DFT results

Nb2Se3 on GaN(000-1) | r²SCAN | interfacial energy σ: 1.40 J m-2
Cr contact on GaN(0001) | r²SCAN | interfacial energy σ: 1.71 J m-2
TaNi$_2$ contact on α-Ga$_2$O$_3$(0001) | r²SCAN | interfacial energy σ: -0.34 J m-2
NbNi$_3$ contact on β-Ga$_2$O$_3$(100) | r²SCAN | interfacial energy σ: -0.13 J m-2
NiGa contact on diamond(110) | r²SCAN | interfacial energy σ: 3.98 J m-2
Ti$_3$AlC$_2$ contact on 4H-SiC(0001) | r²SCAN | interfacial energy σ: -1.51 J m-2
TiSb$_2$ contact on SiGe(001) | r²SCAN | interfacial energy σ: 1.03 J m-2
OsB$_2$ contact on GaP(001) | r²SCAN | interfacial energy σ: 1.77 J m-2
RhSn contact on CdZnTe$_2$(110) | r²SCAN | interfacial energy σ: 1.01 J m-2
Be on O-terminated diamond(111) | r²SCAN | interfacial energy σ: -7.68 J m-2
VPt2 on SiGe(001) | r²SCAN | interfacial energy σ: -0.32 J m-2
Ti3Pd5 on AlGaN2(10-10) | r²SCAN | interfacial energy σ: 0.42 J m-2
V$_3$Si contact on Si(001) | r²SCAN | interfacial energy σ: 1.24 J m-2
Ru$_2$Si contact on diamond(111) | r²SCAN | interfacial energy σ: 3.65 J m-2
CrP$_2$ contact on β-Ga$_2$O$_3$(100) | r²SCAN | interfacial energy σ: 1.75 J m-2
HfNi2Si2 on AlN(000-1) | r²SCAN | interfacial energy σ: 2.13 J m-2
TiB on α-Ga2O3(11-20) | r²SCAN | interfacial energy σ: -2.72 J m-2
ScSe contact on 3C-SiC(110) | r²SCAN | interfacial energy σ: 2.13 J m-2
Li on GaN(0001) | r²SCAN | interfacial energy σ: 0.24 J m-2
TiCu$_2$Al contact on ZnO(0001) | r²SCAN | interfacial energy σ: -1.37 J m-2
MoSi$_2$ contact on Si(001), with Zn segregated at the interface | r²SCAN | interfacial energy σ: 1.75 J m-2
NbIr$_3$ contact on ZnO(000$\bar{1}$) | r²SCAN | interfacial energy σ: 1.79 J m-2
Ni$_2$B contact on Si(110) | r²SCAN | interfacial energy σ: 0.46 J m-2
Re contact on AlGaAs$_2$(110) | r²SCAN | interfacial energy σ: 1.78 J m-2